Calculated properties

PBE gives FeB-type YNi(010) (d_slab = 4.1 Å) a specific surface energy of 1.50 J m⁻².

WC gives Li4NH(001) (#88) (d_slab = 12.3 Å) (remark: doubtful: it includes the strain energy of another functional's geometry) a specific surface energy of 0.87 J m⁻².

CHGNet 0.3.0 (machine-learned potential) predicts that the (10-10) surface of PtTe2 (P-3m1) (10.5 Å film) has a specific surface energy of 0.36 J m⁻².

optB88-vdW gives α-GeTe(11-20) (#160) (d_slab = 6.2 Å) (remark: doubtful: it includes the strain energy of another functional's geometry) a specific surface energy of 0.51 J m⁻².

PET-MAD-S 1.6 (machine-learned potential) predicts that the (001) surface of Hf3S4 (C2/m) (5.6 Å film) has a specific surface energy of 0.57 J m⁻².

PBE gives CuPt-ordered In0.5Ga0.5Sb(11-20) (#160) (d_slab = 9.1 Å) a specific surface energy of 0.36 J m⁻².

PET-OMat-S (machine-learned potential) predicts that Cd2ZnS2Se(010) (#44) (d_slab = 6.2 Å) has a specific surface energy of 0.37 J m⁻².

PBEsol gives the (11-20) surface of InGa2Al2As5 (R3m) (4.1 Å film) (remark: doubtful: it includes the strain energy of another functional's geometry) a specific surface energy of 0.55 J m⁻².